DFT results

| compound | space group | case | method | result | experimental value |
|---|---|---|---|---|---|
| tetragonal dimolybdenum nitride (Mo2N) | P4/nmm, no. 129 | - | revTPSS | density 9.64 g/cm³; states at Fermi level 0.45 per eV per atom | Mo2N (fcc, Fm-3m): density = 9.46 g/cm³ |
| trigonal Cu9Na | P-3, no. 147 | - | r2SCAN+rVV10 | mean surface energy of the equilibrium shape 0.48 J/m²; share of the equilibrium shape on its main form of face 76 %; flatness of the equilibrium shape 6.02; elongation of the equilibrium shape 1; sphericity of the equilibrium shape 0.56; formation energy of a 5 nm particle 0.160 eV per atom | - |
| tetragonal Co39Ga38Zr3 | P4/m, no. 83 | - | a learned potential, harmonic, on a structure that the potential relaxed and DFT didn't | lowest optical phonon at Γ (negative if imaginary) by a learned potential 48 cm⁻¹; highest phonon at Γ without the LO shift by a learned potential 295 cm⁻¹; lowest phonon among the waves that double the cell (negative if imaginary) by a learned potential 24 cm⁻¹; most imaginary phonon (negative, or 0 if there is none) by a learned potential 0 cm⁻¹; top of the phonon spectrum by a learned potential 299 cm⁻¹; mean phonon frequency by a learned potential 183 cm⁻¹ | - |
| tetragonal BiGaHf3Os2 | I4/mmm, no. 139 | - | r2SCAN meta-GGA | formation energy -0.53 eV per atom | - |
| tetragonal HgSeTa7Te | P4/nmm, no. 129 | - | r2SCAN+rVV10 | formation energy -0.24 eV per atom | - |
| Ca4Hf3O10 | Pbca | - | HSE06 hybrid DFT | volume 13.2 Å³ per atom | - |
| tetragonal Al12K3N10O4 | P-42m, no. 111 | (001)-oriented surface | r2SCAN meta-GGA | surface energy 0.04 J/m² | - |
| Hf9Ga2C6 | P-31m | - | r2SCAN meta-GGA | volume 15.4 Å³ per atom | - |
| orthorhombic AlAuTe2 | Ibam, no. 72 | - | HSE06 hybrid DFT | calculated least direct gap 1.43 eV | - |
| monoclinic Bi8Ga14O36RuTi | P2, no. 3 | - | r2SCANh | formation energy -1.85 eV per atom | - |
| hexagonal BCa2Ni9 | P6/mmm, no. 191 | - | r2SCAN meta-GGA | formation energy -0.18 eV per atom | - |
| Mo4PdAuN2 | P2/m | - | r2SCAN meta-GGA | net magnetic moment 0.00 μB per atom | - |